Task: estimate the HSE06@PBE result for In3Al2PAs4 (Cm).
Answer: calculated width of the largest electronic gap close to E_F 1.179 eV and calculated energy gap between occupied and unoccupied states 1.179 eV

Task: estimate the LDA result for the (110) surface of MoSi2-type Au2Al (I4/mmm) (9.4 Å film).
Answer: ⟨d_NN⟩ 2.711 Å, film thickness (nucleus to nucleus) 7.108 Å and shortest interatomic distance d_min 2.708 Å

Q: What does PET-OMat-S (machine-learned potential) give for MnCoSi (Pnma)?
A: The enthalpy of formation is -0.47 eV atom⁻¹.

Q: What does LDA give for a sheet of SnO (Pmn21) (2 layers)?
A: The electron affinity (EA) is 3.49 eV.
Experiment gives SnO (P4/nmm) an electron affinity of 3.8 eV (printed film about 4 nm thick, UPS).

Q: What does r²SCAN give for the (100) surface plane of V3B4 (Immm) (7.4 Å film)?
A: The E_vac − E_F is 4.59 eV.

Task: estimate the PET-MAD-S 1.6 (machine-learned potential) result for the (11-20) surface plane of SnGeSeTe (R3m) (8.5 Å film).
Answer: E_surf 0.28 J/m2

Q: What does PET-MAD-S 1.6 (machine-learned potential) give for Sn4SiGe5 (R3m)?
A: The Voigt–Reuss–Hill shear modulus is 25.69 GPa, the E_Hill is 66.25 GPa, the elastic stiffness constant C11 is 86.61 GPa, the elastic stiffness constant C12 is 34.92 GPa, the elastic stiffness constant C13 is 31.86 GPa and the elastic stiffness constant C33 is 101.7 GPa.

Q: What does GGA-PBEsol give for the (110) surface plane of CsCl-type YRh (9.6 Å film)?
A: The calculated E_gap is 0.00 eV.